Formula	Method	Remark	ion-clamped dielectric constant	Static dielectric constant
glassy SiO2-Y2O3 (molar ratio 90.1:9.9)	r2SCAN+rVV10	a learned potential made the glass	2.46	5.90
glassy HfO2-La2O3 (molar ratio 70.1:29.9)	r2SCAN+rVV10	a learned potential made the glass	4.25	24.2
glassy SnO2-In2O3-SiO2 (molar ratio 69.6:24.2:6.2)	r2SCAN+rVV10	a learned potential made the glass	4.25	14.9
glassy Y0.55Hf0.45O1.11N0.41	r2SCAN+rVV10	a learned potential made the glass	4.83	21.4
amorphous Hf33La30Al29Si8 oxide	r2SCAN+rVV10	a learned potential made the glass	3.70	16.8
glassy Bi2O3-PbO-BaO (molar ratio 27.4:47.1:25.5)	r2SCAN+rVV10	a learned potential made the glass	4.66	18.6
glassy Si0.8Ca0.2O0.69N0.74	r2SCAN+rVV10	a learned potential made the glass	3.32	8.79
glassy ZnO-MgO (molar ratio 74:26)	r2SCAN+rVV10	a learned potential made the glass	3.89	11.7
glassy SnO2-In2O3-SiO2 (molar ratio 85.2:9.3:5.5)	r2SCAN+rVV10	a learned potential made the glass	4.20	14.7
glassy In2O3-GeO2-ZnO (molar ratio 51.5:28.8:19.7)	r2SCAN+rVV10	a learned potential made the glass	4.23	15.2
amorphous Ge16Si11P6Se67	r2SCAN+rVV10	a learned potential made the glass	5.53	7.24
glassy B0.67Si0.33O0.67N0.67	r2SCAN+rVV10	a learned potential made the glass	2.89	4.98